First-principles data

Crystal, Symmetry, System, Theory, Remark, Result
V6MnCo, #123, "neutral Mn-on-Co antisite (Mn_{Co}), 32-atom cell", DFT-HSE06, -, density of states within about 0.4 eV of the Fermi level 0.711 states/eV per atom
WVS2Se2, #156, "neutral Se vacancy defect (Va_{Se}) (site 2 of 4), 36-atom cell, from the pure elements", rVV10, -, formation energy 2.57 eV
V2Mo2Si7Ge, #8, -, DFT-PBEsol, -, calculated band gap 0.00 eV
(100)-oriented Ti2Al3 surface, #139, 4.2 Å film, DFT-r2SCAN, -, work function 3.71 eV
SrScAu2Zn2, #12, -, DFT-PBEsol, -, bulk modulus 69 GPa
(010)-oriented InGaTe3 surface, #9, 12.8 Å film, DFT-PBEsol, -, surface energy 0.28 J/m²
MnFeIr2Co2Ga2, #115, -, DFT-PBEsol, -, density of states within about 0.4 eV of the Fermi level 0.486 states/eV per atom; spin polarisation near the Fermi level 28.04 %; largest spin moment on one atom 3.132 μB
Si2CN4, #41, -, B1WC, -, calculated widest gap near the Fermi level 5.689 eV; calculated gap between filled and empty levels 5.689 eV
(10-10)-oriented MoCr2 surface, #194, 4.1 Å film, DFT-PBEsol, -, work function 4.52 eV
MnZn2N3, Cmc21, "(110) surface, 9.4 Å film", DFT-HSE06, not the ground state; doubtful, calculated band gap 1.07 eV
BaMg2As2O8, #148, "neutral Ba vacancy defect (v_{Ba}), 52-atom cell, from the pure elements", MACE-MPA-0 (machine-learned potential), -, formation energy 8.96 eV
(11-20)-oriented HgZn2Te3 surface, #156, 4.4 Å film, DFT (LDA), -, ionization potential 5.56 eV